Calculated properties

With LDA, we obtain for a two-dimensional (2D) nanosheet of TiSSe (space group R3m) (2 layers) (remark: doubtful: the smearing may have much effect on the result) a calculated minimum direct band gap of 0.572 eV. As measured, Ga2O3 (C2/m) has a smallest direct gap of 4.9 eV (β, ARPES). With PBE0@PBE, we obtain for β-Ga2O3 a calculated minimum direct band gap of 4.441 eV.